Computed values

gaseous Zr(NEtMe), name: (ethylmethylamido)zirconium / ωB97X-D3(BJ) (remark: a ground state's spin is unsure) / Zr–N distance 1.975 Å